Calculated properties

r2SCAN meta-GGA predicts that the (101) surface plane of chalcopyrite CaGeN<sub>2</sub> (a half layer of N termination above Ca) has a displacement of surface nitrogen atoms away from the middle of the slab of -0.04 Å. r²SCAN+rVV10 predicts that the (010) surface plane of ordered Sn<sub>0.25</sub>Ge<sub>0.75</sub>Te (No. 31) (2 Ge termination above SnTe<sub>4</sub>) has an E<sub>surf</sub> of 0.34 J m-2. HSE06 hybrid DFT predicts that the (101) surface plane of Ta<sub>2</sub>Co<sub>2</sub>AlSb (No. 122) (Co termination above TaSb, Co and TaAl, from the bulk band edges) has an ionization energy of 4.75 eV. r2SCAN meta-GGA gives a random alloy of Zn0.625Cu0.375O (P63mc) a volume of 11.6 Å³ per atom. r2SCAN meta-GGA gives the (103) surface plane of Zr<sub>3</sub>AuIn<sub>2</sub> (No. 123) (Zr<sub>3</sub>AuIn<sub>2</sub> termination above Zr<sub>3</sub>AuIn<sub>2</sub>) a displacement of surface zirconium atoms away from the middle of the slab of -0.09 Å, a displacement of surface indium atoms away from the middle of the slab of 0.16 Å and a displacement of surface gold atoms away from the middle of the slab of -0.10 Å. r2SCAN meta-GGA gives the (110) surface plane of Bi<sub>3</sub>TiO<sub>7</sub> (No. 20) (O termination above O and 2 O and, on the other side, O termination above O and O) a γ<sub>avg</sub> of 0.41 J m-2 and an isotropic part of the mean tensile surface stress of 1.4 N/m. r²SCAN+rVV10 with HSE06 band edges predicts that a zinc vacancy in ordered ZnTe<sub>0.5</sub>Se<sub>0.5</sub> (No. 122) (remark: further charges may be stable) has an unpaired-spin count for q = -1 of 1 and an unpaired-spin count for q = -2 of 0.00. r²SCAN+rVV10 predicts that the (110) surface plane of CdSb<sub>2</sub> (No. 98) (a half layer of Cd termination above 2 Sb) has an E<sub>surf</sub> of 0.52 J m-2.